| crystal | space group | case | method | result |
|---|---|---|---|---|
| SiGe | P6₃mc, hexagonal | (0001) biaxial strain, ε∥ = -4.5%, ε⊥ = 0 | Tersoff (force field) | lowest optical phonon at the zone centre (negative if imaginary) 77.95 cm⁻¹ |
| Mg₃Zn₂S₃Se₂ | Cm, monoclinic | - | PET-OMat-S (machine-learned potential) | lowest optical phonon at the zone centre (negative if imaginary) 62.44 cm⁻¹ |
| HfSn3O8 | C2/m | - | SevenNet-l3i5 (machine-learned potential) | lowest optical phonon at the zone centre (negative if imaginary) 99.28 cm⁻¹ |
| InGaSe₂ | R3m, rhombohedral | - | PET-OMAD-S+D3(BJ) (machine-learned potential) | lowest optical phonon at the zone centre (negative if imaginary) 27.76 cm⁻¹ |
| Mg3Zn3S4Se2 | Cm | - | SevenNet-l3i5 (machine-learned potential) | lowest optical phonon at the zone centre (negative if imaginary) -58.00 cm⁻¹ |
| Cs2GeBrI5 | I4mm | - | PET-OMAD-S (machine-learned potential) | lowest optical phonon at the zone centre (negative if imaginary) 19.79 cm⁻¹ |
| InAlO₃ | P6₃/mmc, hexagonal | - | r2SCAN meta-GGA | lowest optical phonon at the zone centre (negative if imaginary) 96.46 cm⁻¹ |
| Gd₂ScAlO₆ | P4/mmm, tetragonal | - | MACE-MPA-0 (machine-learned potential) | lowest optical phonon at the zone centre (negative if imaginary) -198.2 cm⁻¹ |
| Li₂ZrWO₆ | P4/m, tetragonal | - | MACE-MPA-0 (machine-learned potential) | lowest optical phonon at the zone centre (negative if imaginary) -237.3 cm⁻¹ |
| TiPtSi | F-43m | -1% uniaxial strain along [001] | GGA-PBE | lowest optical phonon at the zone centre (negative if imaginary) 248.1 cm⁻¹; mean electronic relative permittivity 18.26; long-wavelength refractive index (mean over directions) 4.273 |
| gamma-CuI | F-43m | -2.25% biaxial strain in the (111) plane | GGA-PBEsol | lowest optical phonon at the zone centre (negative if imaginary) 153.2 cm⁻¹ |
| In₂Ga₂Al₃P₇ | I-4m2, tetragonal | - | SevenNet-l3i5 (machine-learned potential) | lowest optical phonon at the zone centre (negative if imaginary) 53.71 cm⁻¹ |
| LiNaO | I4/mmm, tetragonal | - | MACE-MPA-0+D3(BJ) (machine-learned potential) | lowest optical phonon at the zone centre (negative if imaginary) -123.0 cm⁻¹ |
| WMo₃S₈ | Cm, monoclinic | - | r2SCAN+D3(BJ)-ATM | lowest optical phonon at the zone centre (negative if imaginary) 27.38 cm⁻¹ |
| CsNaMnH₆ | F-43m, cubic | - | PET-OMat-S+D3(BJ) (machine-learned potential) | lowest optical phonon at the zone centre (negative if imaginary) -268.6 cm⁻¹ |
| Cd₄TeS₃ | P-43m, cubic | uniaxial [111] strain of +2.4% | r2SCAN meta-GGA | lowest optical phonon at the zone centre (negative if imaginary) 47.37 cm⁻¹ |